decomposition of surface-bound MoBr4 to surface-bound MoBr3 and Br on Mo(110) with 5.3 coadsorbed I atoms per nm², in-plane cell area 1.12 nm² by harmonic transition-state theory on rev-vdW-DF2 (remark: this method missed its lab check on clean surfaces' barriers; the barrier may be too high, as the path starts above the reactants' lowest state; the layer rearranges into a higher form than its reference, and a lower one may exist; the barrier may be too low, as DFT didn't follow the whole path) → base-10 logarithm of the reaction probability per incident gas molecule at 300 °C, if not blocked by the layer 0.0
decomposition of surface-bound RuO2 to surface-bound RuO and O on Ru(0001) with 5.9 coadsorbed I atoms per nm², in-plane cell area 1.02 nm² by harmonic transition-state theory on optB88-vdW//rev-vdW-DF2 (remark: the same calculation in rev-vdW-DF2 missed its lab check on clean surfaces' barriers; the barrier may be too high, as the path starts above the reactants' lowest state; any barrier to entering the layer is left out) → base-10 logarithm of the reaction probability per incident gas molecule at 300 °C, if not blocked by the layer 0.0
AlHCl2* → AlHCl* + Cl* on Ir(111) by harmonic transition-state theory on optB88-vdW//rev-vdW-DF2 (remark: the same calculation in rev-vdW-DF2 missed its lab check on barriers) → base-10 logarithm of the reactive sticking coefficient at 300 °C 0.0
the reaction CO* → C* + O* on Rh(111) precovered with 4.0 CHC per nm², 1.01 nm² cell by harmonic transition-state theory on rev-vdW-DF2 (remark: this method missed its lab check on clean surfaces' barriers; the barrier may be too high, as the path starts above the reactants' lowest state; the surface itself rearranges; the layer rearranges into a higher form than its reference, and a lower one may exist) → base-10 logarithm of the reaction probability per incident gas molecule at 300 °C, if not blocked by the layer -15.8